Formula & Symmetry & Case & Theory & Result \\
\hline
Mg-In compound Mg$_{3}$In$_{13}$ & Amm2, orthorhombic & - & DFT-r2SCAN & average QTAIM atomic volume of Mg 8.9 Å3; average QTAIM atomic volume of In 28.6 Å3 \\
cesium neptunium fluoride Cs$_{2}$NpF$_{8}$ & I4/mmm, tetragonal & Mössbauer signal from 237Np nuclei & DFT-r2SCAN & Np isomer shift relative to NpAl$_{2}$ -58 mm/s \\
lithium cobalt hydride Li$_{5}$CoH$_{8}$ & Cmmm, orthorhombic & - & DFT-r2SCAN & m*$_{DOS}$ (electrons) 1.1 m0; effective density of states for electrons at T = 300 K 2.8e+19 per cm³; energy separation between the two lowest conduction bands 0.28 eV; effective hole mass 5.8 m0; hole DOS effective mass 10 m0; N$_{v}$ at 300 K 8.5e+20 per cm³ \\
Sr-Pd-Au-Ga compound Sr$_{2}$PdAuGa$_{4}$ & Amm2, orthorhombic & - & DFT-r2SCAN & single-crystal elastic constant C11 85.4 GPa; single-crystal elastic constant C12 60.0 GPa; single-crystal elastic constant C13 23.4 GPa; single-crystal elastic constant C22 122 GPa; single-crystal elastic constant C23 37.9 GPa; single-crystal elastic constant C33 75.8 GPa \\
C$_{8}$H$_{8}$Br$_{2}$N$_{2}$O$_{3}$ & Cc, monoclinic & - & r2SCAN+rVV10 & single-crystal elastic constant C44 6.9 GPa; single-crystal elastic constant C55 6.2 GPa; single-crystal elastic constant C66 6.8 GPa; single-crystal elastic constant C15 -2.7 GPa; single-crystal elastic constant C25 1.8 GPa; single-crystal elastic constant C35 -1.0 GPa \\
La2Cu4Zn3Al & P-4m2 & - & DFT-r2SCAN & density of states at the Fermi level 0.62 per eV per atom \\
Mn$_{2}$CrSbN & P4/mmm, tetragonal & - & DFT-r2SCAN & ⟨q$_{Bader}$⟩(Cr) 0.95 e; ⟨q$_{Bader}$⟩(Mn) 0.93 e; ⟨q$_{Bader}$⟩(Sb) -1.09 e; ⟨q$_{Bader}$⟩(N) -1.72 e \\
Ni-Ru-Ir compound Ni$_{3}$Ru$_{2}$Ir$_{4}$ & C2/m, monoclinic & - & DFT-r2SCAN & per-atom electron population of the occupied Ni(3d) states 8.8; DOS-weighted average of E − E$_{F}$ over occupied Ni 3d states -2.06 eV; per-atom electron population of the occupied Ru(4d) states 7.2; DOS-weighted average of E − E$_{F}$ over occupied Ru 4d states -3.30 eV; per-atom electron population of the occupied Ir(5d) states 7.9; DOS-weighted average of E − E$_{F}$ over occupied Ir 5d states -3.80 eV \\